{"compound": "Pt2TiS3Se3", "space_group": "P3m1, no. 156", "system": "-4.5% biaxial strain parallel to (0001), zero out-of-plane strain", "method": "r2SCAN+D3(BJ)", "lowest optical phonon at the zone centre (negative if imaginary) [cm⁻¹]": 24.65}
{"compound": "WMoN", "space_group": "P4/nmm", "method": "PET-MAD-S 1.6 (machine-learned potential)", "energy of formation [eV per atom]": -0.17}
{"compound": "ordered Sn0.25Ge0.75S2", "space_group": "C2/m, no. 12", "method": "r2SCAN+D3(BJ)", "energy of formation [eV per atom]": -0.40}
{"compound": "SrAcGaO4", "space_group": "I4mm", "method": "r2SCAN", "volume [Å³ per atom]": 13.9}
{"compound": "FeSr2BaO5", "space_group": "Immm, no. 71", "method": "PBEsol", "remark": "doubtful", "energy of formation [eV per atom]": -2.40}
{"compound": "AgCuBeSiS4", "space_group": "I-4, no. 82", "method": "r2SCAN", "density [g/cm³]": 3.907, "mean distance to the nearest neighbour [Å]": 2.217, "lattice constant a [Å]": 5.041, "lattice constant c [Å]": 11.26, "mean distance from Cu to its 4 nearest neighbours [Å]": 2.316, "mean distance from Ag to its 4 nearest neighbours [Å]": 2.482}
{"compound": "CrCoF6", "space_group": "R-3, no. 148", "method": "PBEsol", "remark": "not the ground state", "volume [Å³ per atom]": 12.0}
{"compound": "ZrWTe4", "space_group": "R3m, no. 160", "method": "r2SCAN+rVV10", "energy of formation [eV per atom]": -0.45}